Calculated properties

r²SCAN predicts that La2Ni2Zn (space group P4/mbm) has a states at the Fermi level of 0.63 per eV per atom.
r²SCAN predicts that Ni3Cu2Zn4 (space group C2/m) has a states at the Fermi level of 0.40 per eV per atom.
r²SCAN predicts that GdPt2Ge2 (space group #129) has a states at the Fermi level of 0.48 per eV per atom.
r²SCAN predicts that Ca4SnSb (space group P4/mmm) has a states at the Fermi level of 0.50 per eV per atom.